Calculated properties

* fcc calcium (Fm$\bar{3}$m, No. 225): LDA Poisson's ratio (Voigt–Reuss–Hill average) 0.311, isotropic aggregate V$_P$ 4.527 km s⁻¹, transverse sound velocity v$_t$ of the polycrystalline aggregate 2.369 km s⁻¹, Debye characteristic temperature from elastic data 235.4 K; vs lab value: Poisson's ratio 0.31 (348 K), longitudinal speed of sound 4180 m/s, or 4.18 km/s (fcc (A1), 348 K), transverse speed of sound 2210 m/s (fcc (A1), 348 K), Debye temperature 230 K (fcc, low-temperature value)